Within r²SCAN ΔSCF, the O$_{\mathrm{i}}$–H$_{\mathrm{i}}$ center in alpha-Al$_2$O$_3$ (charge +1, atom: Al with 6 O at 1.76 to 2.29 Å, 2.1 Å from the defect) (remark: such values missed their lab check, which had only other elements) is found to have a core-level Al 2p binding-energy shift (relative to the perfect crystal) of 0.71 eV, an initial-state part of the Al 2p shift (relative to the perfect crystal) of 0.73 eV and a final-state (screening) part of the Al 2p shift (relative to the perfect crystal) of -0.02 eV.